DFT results

| crystal | symmetry | method | result |
|---|---|---|---|
| Y3Al4Si2 | P-62m | DFT-r2SCAN | plasma frequency 2.27 eV; rms Fermi velocity 3.12 ×10⁵ m/s; resistivity times mean free path 32.1 ×10⁻¹⁶ Ω m²; lowest plasma frequency 1.96 eV; highest plasma frequency 2.80 eV; resistivity times mean free path along best axis 23.6 ×10⁻¹⁶ Ω m² |
| Cr2CuO8W | Cmmm | r2SCAN+U | wavelength (dip in reflectance) 550 nm; reflectance (dip in reflectance) 18 % |
| As2FeKO7 | P-1 | r2SCAN+U | mean Bader charge (K) 0.89 e; mean Bader charge (Fe) 2.05 e; mean Bader charge (As) 2.83 e; mean Bader charge (O) -1.23 e |
| C10H9BrN4OS | P-1 | r2SCAN+rVV10 shifted to the HSE06 gap | onset of direct absorption at 1 per μm 3.27 eV; calculated onset above band gap 0.07 eV; onset of direct absorption at 10 per μm 3.29 eV; direct absorption at 589 nm 0.00 per μm; efficiency of an ideal solar cell 0.5 μm thick by direct absorption 2.4 % |
| H2O4PTl | P21/c | DFT-r2SCAN | elastic constant (C44) 8.7 GPa; elastic constant (C55) 8.8 GPa; elastic constant (C66) 14.2 GPa; elastic constant (C15) -3.1 GPa; elastic constant (C25) 0.2 GPa; elastic constant (C35) -2.9 GPa |
| Ag5BiS4 | Pmmn | DFT-r2SCAN | mean Bader basin volume (Ag) 19.8 Å³; mean Bader basin volume (Bi) 23.6 Å³; mean Bader basin volume (S) 23.5 Å³ |
| MgSn2SrZn | I-4m2 | DFT-r2SCAN | interband ε2 (0.5 eV) 21; interband ε2 (0.75 eV) 11; interband ε2 (1 eV) 11; interband ε2 (1.25 eV) 12; interband ε2 (1.5 eV) 24; interband ε2 (2 eV) 24 |
| Bi4SnTe7 | P-3m1 | r2SCAN+rVV10 | mean Bader basin volume (Bi) 27.4 Å³; mean Bader basin volume (Sn) 25.3 Å³; mean Bader basin volume (Te) 39.8 Å³ |
| GaMg3Rh2 | Fd-3m | DFT-r2SCAN | field gradient Vzz (Ga) -4.74 ×10²¹ V/m²; field gradient's asymmetry (Ga) 0.00; quadrupole coupling size (Ga) 19.6 MHz; highest NQR line (Ga) 9.79 MHz |
| AgLi2Pb | F-43m | DFT-r2SCAN | calculated band gap with spin-orbit coupling 0.00 eV |
| Br6LiTl2V | P-1 | r2SCAN+U+rVV10 | electron density of states mass 6.7 m_e; effective density of conduction states at 300 K 4.3e+20 per cm³; distance to the next conduction band of its spin 1.15 eV; hole mass 4.4 m_e; hole density of states mass 6.3 m_e; effective density of valence states at 300 K 3.9e+20 per cm³ |
| Ag8InMg2 | Imm2 | DFT-r2SCAN | volume 18.4 Å³/atom |